DFT results

When Cd₂Ga₃As₃Se₂ [Imm2] is calculated with r2SCAN+rVV10, the average volume per atom is 25 A^3/atom. When a (213̄1)-oriented surface of Sc₂B₃C [P6/mmm] is calculated with PBEsol, the surface energy γ is 2.8 J/m2. When cadmium tin arsenide [P2/m] is calculated with r2SCAN+rVV10, the bulk modulus K is 28 GPa. We ran HSE06 on LiTeO₃ [R3] and found that its calculated bandgap is 2.5 eV. Experimentally, SiO2 (amorphous, fused silica) has a Young's modulus of 76 GPa (298 K). Experimentally, SiO2 (amorphous, vitreous silica) has a shear modulus of 31.1 GPa (298 K). We ran r2SCAN+rVV10 on silica [C2/m] and found that its shear modulus of elasticity is 15 GPa and its modulus of elasticity in tension is 34 GPa. We ran HSE06 on BaLa₂₃V₇BO₄₈ [Pm] and found that its ρ_calc is 5.85 g cm⁻³ and its formation energy ΔEcp relative to the most competing phases is 72 meV atom⁻¹. When MnAlB [Cmcm] is calculated with r²SCAN, the ΔEf is -0.3 eV atom⁻¹. We ran r²SCAN on Y₇ThN₈ [P4₃32] and found that its ΔEf is -1.9 eV atom⁻¹. We ran r²SCAN on NaSrPd₄Si₄ [P4mm] and found that its magnetic moment is 0.0 μB per atom. We ran r2SCAN+U on Na₂NiIrO₆ [R3] and found that its ρ_calc is 5.65 g cm⁻³ and its formation energy ΔEcp relative to the most competing phases is 48 meV atom⁻¹. When Rb₂Ag₁₇ [Fmmm] is calculated with r2SCAN+rVV10, the average volume per atom is 25 A^3/atom. We ran PBEsol on a (0001)-oriented surface of Ni₃Al₂Sb₂ [R3̄m] (spin polarisation off) and found that its E_vac − EF is 4.2 eV.